{"compound": "baddeleyite-type hafnium(IV) oxide", "system": "substitutional C on the Hf site (C_Hf)", "method": "DFT-r2SCAN", "remark": "this charge state isn't settled", "distance from the C atom to its nearest neighbour, O (charge +3) [Å]": 1.28, "displacement of the C atom from the lattice site (charge +3) [Å]": 1.34, "distance from the C atom to its nearest neighbour, O (charge +1) [Å]": 1.28, "displacement of the C atom from the lattice site (charge +1) [Å]": 1.31, "distance from the C atom to its nearest neighbour, O (charge 0) [Å]": 1.28, "displacement of the C atom from the lattice site (charge 0) [Å]": 1.30}
{"compound": "interstitial H in non-crystalline In-Ga oxide of metal ratio In:Ga = 2:1", "system": "sample #1 (180 atoms), Fermi level at the CBM, relative to ½H2", "method": "DFT-HSE06", "remark": "a learned potential made the glass; not checked against measurements", "formation energy at the most stable site (charge +1) [eV]": -1.33, "formation energy at the most stable site (charge -1, counting only the hydride at -1) [eV]": 1.12, "formation energy at the most stable site (charge -1, as a hydroxyl beside two trapped electrons) [eV]": 0.23}
{"compound": "gas-phase dissociative ionization e⁻ + GaMe2(Me-amd) → GaMe(Me-amd)⁺ + CH3 + 2 e⁻", "system": "Me-amd: N,N'-dimethylacetamidinato", "method": "r²SCAN-D4//ωB97X-D3(BJ)", "remark": "not checked against measurements", "thermochemical threshold energy at 0 K [eV]": 8.29}
{"compound": "one O2 molecule on free-standing single-layer graphene with one N-substituted nanopore (six C atoms of one ring removed, 6 edge C → N)", "method": "r²SCAN+rVV10", "zero-point correction to the energy relative to the free gas (at the transition state for passing through) [eV]": 0.044}
{"compound": "4H-carborundum", "system": "H–B defect pair (H_i–B_C), 4H polytype, charge 0, on the C site with 4 Si at 1.89 Å, atom: B with 1 H at 1.18 Å and 4 Si at 1.94 to 2.03 Å, part of the defect", "method": "HSE06 ΔSCF on r²SCAN geometries", "remark": "such values missed their lab check, which had only other elements", "core-level B 1s binding-energy shift (relative to B on Si's site at charge -1) [eV]": -2.09}
{"compound": "benzene adsorbed on bare anatase TiO2(101)", "system": "adsorbed without dissociation, 0.86/nm²", "method": "r²SCAN+rVV10", "adsorption energy (negative if bound) [eV]": -0.61}
{"compound": "fcc Ir(111) with one adsorbed Si atom per cell", "system": "102 Å² surface cell", "method": "DFT-r2SCAN", "mean Ir-Si bond length between added atoms and the substrate [Å]": 2.34}
{"compound": "gas-phase reaction Al(CH3CH(CH3)O)(CH3)2 + Si(OH)(OSiH3)3 → Al(CH3CH(CH3)O)(CH3)(OH) + Si(CH3)(OSiH3)3", "system": "second reactant: a molecular model of a lone silanol; surface modeled: silica", "method": "transition-state theory with Eckart tunneling on ωB97M-V//ωB97X-D3(BJ)", "remark": "not checked against measurements", "log10 of the reaction probability per collision (100 °C, high-pressure limit)": -13.2, "log10 of the reaction probability per collision (200 °C, high-pressure limit)": -12.5, "log10 of the reaction probability per collision (300 °C, high-pressure limit)": -12.0, "log10 of the reaction probability per collision (400 °C, high-pressure limit)": -11.6}